crystal, space group, case, method, remark, result
HfZrO4, Pc, "Si on Hf's site next to Sr on Hf's site, polar orthorhombic phase, Hf and Zr in alternate (001) planes, charge -2, C1 symmetry", RPBE at r²SCAN's lattice, -, average Si–O bond length over 4 bonds to the defect Si 1.691 angstrom
hexagonal La2O3, P-3m1, Pt on La's site, HSE06, -, distance between Pt and its nearest neighbor O in the -3 charge state 2.01 angstrom; off-center displacement of Pt (charge state -3) 1.29 angstrom
pristine (110) surface of rutile TiO2, -, "ordered monolayer of the amine C18H39N (R-NH2 → RNH2*, R = octadecyl), surface density 2.61 molecules per nm², 1 in each cell", rev-vdW-DF2, not checked against measurements; sensitive to the slab's thickness, SAM formation energy per molecule vs the unfunctionalized surface and gas-phase precursor (negative if exothermic) -2.81 eV; area-normalized reaction energy with respect to the uncoated substrate and the vapor (negative values favorable) -7.3 eV/nm²
gaseous ScCp2(SH), -, name: bis(cyclopentadienyl)(sulfanyl)scandium, r²SCAN-D4//ωB97X-D3(BJ), not checked against measurements, ionization energy without geometry relaxation 8.06 eV; adiabatic ionization energy (AIE) 7.62 eV; EA_v 0.39 eV; electron affinity E(optimized neutral) − E(optimized anion) 0.65 eV; anion vertical detachment energy 0.64 eV
"N-site-doped GaN (P63mc, [Bi]/([Bi]+[N]) = 6.25%, N_Bi = 2.7×10²¹ cm⁻³)", -, "without spin-orbit coupling, periodic arrangement of neutral dopant atoms, undoped bulk r2SCAN cell dimensions", TASK on r²SCAN geometries, not checked against measurements, ratio of free-carrier concentration in the host bands to dopant concentration 0.00
alpha-Al2O3, R-3c, "Y on Al's site next to a vacancy of O, net spin 1 μB at charge +3 and 0 μB at charge +2", HSE06, such values missed their lab check, "effective phonon energy ħΩ in charge state +3, along the +3/+2 configuration coordinate 55 meV; Franck–Condon energy EFC in final charge state +2, from the ground-state geometry of initial charge state +3 1.56 eV; Huang–Rhys factor for lattice relaxation after the charge-state change +3 → +2, evaluated in charge state +2 22; effective phonon energy ħΩ in charge state +2, along the +3/+2 configuration coordinate 63 meV; FWHM at 0 K of the luminescence from electron capture by a centre of charge +3 0.80 eV"
(2×1) reconstruction of clean Si(001), -, "band of the antisymmetric B-H stretch of BH2 bonded to Si (one mode per cell) at the reacting site after the step BH3(g) → BH2* + H* (at the two atoms of one dimer (bare Si and bare Si)), 2.4 nm² surface cell", r²SCAN+rVV10, not checked against measurements; the product may have lower forms, absolute IR intensity A per cell (E-field perpendicular to the surface) 0.0 km/mol
hydrolytic cleavage of the silicon–oxygen bond of the SiO2 model compound Si(OH)2F-OSiH3 facilitated by aqueous H3PO4, -, "associative pathway, 3 additional explicit waters, etchant concentration 1 mol/L", ωB97M-V/SMD//B3LYP-D4, this method missed its lab check, reactant complex (RC) electronic energy relative to infinitely separated reactants -52.3 kJ mol⁻¹
cubic Ni3Si, "Pm-3m, no. 221", "Ag diffusion via vacancies, on the Ni sublattice, in a pair with one Ni vacancy", optB86b-vdW on r²SCAN geometries, the same calculation in r2SCAN missed its lab check; an upper bound, diffusion activation energy at constant vacancy concentration 0.81 eV
amorphous In-Ga oxide (In:Ga = 1:2), -, "Ga atom (bonded to 5 O; 3.56 Å from the defect) at interstitial H (charge +1; as a hydroxyl; nearest metals Ga at 2.5 Å, In at 2.6 Å, Ga at 2.7 Å, Ga at 2.8 Å and In at 3.2 Å)", LAK on r²SCAN geometries, such values missed their lab check; a learned potential made the glass, NQCC C_Q for Ga-71 14.7 MHz
underdense amorphous InGaZnO4 of density 5.53 g/cm³, -, O atom (of those within 4 Å) whose 1s level changes most at an O vacancy (charge +2), r2SCAN, such values missed their lab check; a learned potential made the glass; some sites include a lasting rearrangement of the glass, mean abs(C_Q) of ¹⁷O over 33 sites 4.18 MHz; minimum absolute nuclear quadrupole coupling constant C_Q of oxygen-17 among 33 sites 1.73 MHz; ¹⁷O C_Q magnitude (max of 33 sites) 6.96 MHz; spread (1 s.d.) in the absolute value of the nuclear quadrupole coupling constant C_Q of ¹⁷O among 33 sites 1.52 MHz; site-averaged magnitude of C_Q for ¹⁷O coordinated to 1 Ga and 3 Zn (3 sites) 2.38 MHz
"Ge(100)-p(2×2) (clean, buckled dimers)", -, "surface Ge atom (bonded to 3 Ge, and to Se of the adsorbate; 0.4 Å below the adsorbate-free surface's top heavy atom) beside reacted H2Se (split into HSe (on Ge) and H (on Ge)), adsorption density 0.78 nm⁻²", HSE06 ΔSCF on r²SCAN+rVV10 geometries, "its lab check passed, but had no case like this; a 3p hole stands in for the 3d one; other products may be lower", binding energy Eb of the germanium 3d5/2 level with respect to the vacuum level of the surface without adsorbates (calibrated to one measured line) 33.79 eV; Ge 3d5/2 binding energy shift relative to the substrate peak -0.03 eV
OH-terminated α-cristobalite SiO2(101) with 4.9 single Si-OH groups per nm², -, "band of the bend of OH bonded to Si (2 modes per cell) at the reacting site before the step O-HfI3* + H2S → O-HfI2(SH)* + HI (earlier: HfI4 binds at O-H and loses I as HI), 1.6 nm² surface cell", r²SCAN+rVV10, such values missed their lab check in r2SCAN+rVV10, min. harmonic freq. in the band 873 1/cm; maximum harmonic wavenumber among the band's modes 879 1/cm
EtCOOH adsorbed on bare monoclinic ZrO2(-111), -, "adsorbed as the whole molecule, 0.75 per square nanometre", r²SCAN+rVV10, "at best metastable, as a reacted form is lower in r2SCAN+rVV10; a bond of the surface opens", "E_def,surf 1.57 eV; adsorbate contribution to the deformation energy 2.49 eV; interaction energy of the deformed adsorbate and surface -5.96 eV; Ec^nl contribution to E_ads -0.38 eV"
bilayer of BiTeBr (Te-Bi-Br from the bottom) on BiTeBr (Br-Bi-Te from the bottom) sliding from AcB CbA to AcB AcB stacking, -, "sites labeled bottom to top, uppercase for anions and lowercase for cations", LDA, not checked against measurements, lattice const. (fixed to the 1L value) 4.211 angstrom; sliding barrier (out of AcB AcB stacking) 50.60 meV per unit cell; sliding barrier per area (out of AcB AcB stacking) 3.296 meV/Å²; sliding barrier (out of AcB CbA stacking) 13.40 meV per unit cell; peak interlayer shear stress (out of AcB AcB stacking) 651 MPa
HfSiO4, I41/amd, "Ni on Hf's site, charge 0, spin 1, about C1 symmetry, nucleus: O with 1 Si at 1.62 Å, 1 Ni at 2.12 Å and 1 Hf at 2.17 Å, 2.12 Å from the atom with the most spin", r²SCAN on HSE06 geometries, in a test radical the isotropic part was over 25% off the all-electron value, isotropic hyperfine parameter a for ¹⁷O -23.7 MHz; electron–nuclear dipolar coupling constant T for ¹⁷O (A∥ = A_iso + 2T) -3.57 MHz
amorphous indium gallium zinc oxide with an atomic ratio of In:Ga:Zn = 5:1:3, -, "O atom (bonded to 3 In and 1 Zn; 3.64 Å from the defect) at an O vacancy (charge +2; the missing O was bonded to 2 In and 2 Zn; nearest metals Zn at 2.4 Å, In at 2.6 Å, Zn at 2.6 Å, In at 2.7 Å and In at 3.3 Å)", LAK on r²SCAN geometries, "such values missed their lab check; a learned potential made the glass; includes a lasting rearrangement of the glass; the sign means little, as η is near 1", C_Q (e²qQ/h) of ¹⁷O 3.20 MHz
cubic AlAs, -, "Ti(i) migration, path: the lowest for long-range travel, charge +1", r2SCAN, not checked against measurements, "migration barrier 1.96 eV; activation volume for migration (positive when the barrier increases with pressure) 11.9 Å³; strain derivative of the migration barrier for biaxial strain in the (001) plane (tensile positive) -59 meV/%; minimum strain derivative of the migration barrier over orientations, uniaxial stress along [110] (tensile strain positive) -45 meV/%; largest (most positive) strain coefficient of the migration energy among orientations, under uniaxial tension along [110] -13 meV/%"
In dangling bond (backed by two P and one O) with Si in place of the In near the interface of Al2O3 on In-terminated InP(001), -, "0.3 Å into InP from its cation-terminated (001) underside, which forms interface 2 with Al2O3", HSE06, one site in one model, "net spin polarization N↑ − N↓ in charge state -1 1 μB; d(Si–P), shortest bond of the Si atom, q = -1 2.327 angstrom; IAO charge of the Si atom, charge state -1 0.09 e; Hirshfeld spin population of the most spin-polarized atom, Si, charge state -1 0.54 μB"
bare AlN(10-10), -, "surface Al atom (bonded to 3 N, and to C of the adsorbate; level with the adsorbate-free surface's top heavy atom; one of 2 alike) beside adsorbed HfCp(NMe2)3 (with a ligand detached from its metal), coverage 0.59 per nm²", PBEsol ΔSCF on r²SCAN+rVV10 geometries, "its lab check passed, but had no case like this; partly dissociated, with a bond stretched by over 18%; at best metastable, as a reacted form is lower", Al 2p3/2 binding energy shift relative to the substrate peak 0.15 eV
amorphous indium gallium zinc oxide with an atomic ratio of In:Ga:Zn = 1:3:2, -, "O atom (of a hydroxyl; neighbours Zn at 2.07 Å (which has 4 O), In at 2.12 Å (5 O); H at 0.974 Å; 0.97 Å from the defect) at interstitial H (charge +1; as a hydroxyl; nearest metals Zn at 2.4 Å, Zn at 2.5 Å, In at 2.6 Å, Ga at 2.6 Å and In at 2.7 Å), 1 eV line broadening, absolute energy scale set by the measured peak of ZnO", LAK with a full core hole on r²SCAN geometries, such values missed their lab check; a learned potential made the glass, "rising-edge energy at 0.25 Mb in the O K-edge absorption spectrum 533.50 eV; centroid energy of the O K-edge absorption spectrum between 528 and 548 eV 538.88 eV; O K-edge XAS peak position (1st of 2 peaks) 536.8 eV; E_peak (O K-edge XAS, 2nd of 2 peaks) 538.8 eV"
H loss from adsorbed Ni(CH2CHCH2)2 to give Ni(CH2CHCH2)(CH2CHCH)* and H* on the Ni/Si termination of NiSi(111) after preadsorption of 2.6 N(CH3)2/nm², -, supercell area of 1.16 nm², rev-vdW-DF2, "this method missed its lab check on clean surfaces' barriers; the layer rearranges into a higher form than its reference, and a lower one may exist", Ea from the adsorbed reactant 0.78 eV
bare W(110) surface, -, "P atom (bonded to 3 H, and to W of the surface) of intact adsorbed PH3, adsorption density 0.88 nm⁻²", RPBE ΔSCF on r²SCAN+rVV10 geometries, "its lab check passed, but had no case like this; at best metastable, as a reacted form is lower", "P 2p3/2 binding energy (referenced to the Fermi level, calibrated to one measured line) 130.63 eV"
"hydroxylated monoclinic HfO2(001), with 7.6 bridging OH per nm²", -, "C atom (in C7H12HfNO; bonded to H, 2 C and Hf; one of 5 alike) of the adsorbed product of the step O-Hf(C5H5)(NMe2)2* + H2O → O-Hf(C5H5)(NMe2)(OH)* + HNMe2 (earlier: HfCp(NMe2)3 binds at O-H and loses NMe2 as HNMe2), coverage 0.95 per nm²", HSE06 ΔSCF on r²SCAN+rVV10 geometries, "its lab check passed, but had no case like this; the product may have lower forms", binding energy Eb of the carbon 1s level with respect to the vacuum level of the surface without adsorbates (calibrated to one measured line) 290.07 eV
gaseous Sc(tBu)2, -, name: bis(tert-butyl)scandium, ωB97M-V//ωB97X-D3(BJ), not checked against measurements, AIE (cation rearranges) 4.79 eV
clean iridium (111) surface, -, "ordered monolayer of the phosphonic acid C8H19O3P (R-PO(OH)2 → RPO3* + H2, R = octyl), surface density 4.49 molecules per nm², 2 in each cell", BEEF-vdW on rev-vdW-DF2 geometries, not checked against measurements; a thicker slab probably binds a little more strongly, SAM formation energy per molecule vs the unfunctionalized surface and gas-phase precursor (negative if exothermic) -0.82 eV
amorphous ZrB2 with one Zr atom replaced by Y, -, mean value over the sites sampled, PBEsol on r²SCAN geometries, not checked against measurements; a learned potential made the glass, substitutional defect formation energy (bulk Y and bulk Zr reservoirs) 0.76 eV
Ga on As's site near the interface of pseudomorphic In0.5Ga0.5As on InP(001), -, "9.6 Å into the In0.5Ga0.5As from interface 2, at a site bonded to 2 Ga + 2 In, Fermi level at the VBM of In0.5Ga0.5As, against α-Ga and grey As", HSE06, one site in one model; a hybrid's energy for a metal is a doubtful reference; not checked against measurements, defect formation energy in charge state 0 2.20 eV; defect formation energy in charge state -1 2.67 eV; defect formation energy in charge state -2 3.44 eV
"ZrCp(NMe2)3 adsorbed on bare Si0.5Ge0.5(100), with buckled dimers (p(2×2))", -, "adsorbed as the whole molecule, 0.82 per square nanometre", ωB97M-V//r²SCAN+rVV10, "the same calculation in r2SCAN+rVV10 missed its lab check; partly dissociated, with a bond stretched by over 18%; one random arrangement of the alloy", "adsorption energy, negative when adsorption is favourable -3.72 eV"
"TiN/o-ZrO2/TiN stack in short circuit ((001)-oriented Pca2_1 film, Ti-terminated (111) electrodes)", -, "8 cation planes thick, rock-salt TiN strained to fit the film, abrupt single-domain model, polarization counted from cubic fluorite, with 1/2 F added for each outermost cation at its top interface, polarized away from the top interface", r²SCAN+rVV10, "the same calculation in HSE06 missed its lab check; a band edge is near the Fermi level in r2SCAN+rVV10, so carriers may spill into the film; electrons in the film probably pin an interface's barrier", electron Schottky barrier height with polarization pointing away from the interface 0.75 eV; n-type Schottky barrier with polarisation pointing towards the interface 0.25 eV; hole barrier height for polarization directed away from the interface 3.68 eV; Schottky barrier for holes ΦBp (P toward the contact) 4.19 eV
Sn_Ge-doped rutile-type GeO2 (P42/mnm) at 6.25% Ge-site occupancy (2.2×10^21 cm^-3), -, "without spin-orbit coupling, periodic arrangement of neutral dopant atoms, undoped bulk r2SCAN cell dimensions", r2SCAN, not checked against measurements, "CB group velocity divided by that of the pristine host, corrected for supercell folding and taken at the level one electron per impurity atom would reach 1; conduction-band unfolding weight at the nominal Fermi energy for one electron per impurity 98 %; proportion of conduction-band wavefunction weight on Sn sites at EF assuming one electron per dopant 2.2 %; projected weight of the undoped conduction band on the atom to be replaced, at the level one electron per dopant would reach 3.3 %"
amorphous In-Ga-O with In:Ga = 2:1, -, "14 O atoms (those within 4 Å of the defect) at an O vacancy holding one H (charge +1; as H on metal; the missing O was bonded to 2 In and 1 Ga; nearest metals In at 1.9 Å, Ga at 2.0 Å, In at 2.5 Å, In at 3.4 Å and In at 3.4 Å)", r2SCAN, "not checked against measurements; a learned potential made the glass; without the cell's charged background, about 0.2 eV higher per unit of positive charge", mean initial-state O 1s core-level shift (CLS) in binding energy vs. the same atoms without the defect 0.15 eV